compound & symmetry & system & functional & computed minimum direct energy gap [eV] \\
\hline
Sc2InAlN4 & P2/m & +0.75% uniaxial strain along [001] & mBJ & 2.381 \\
BGaP2 & P3m1 & - & PBEsol & 0.993 \\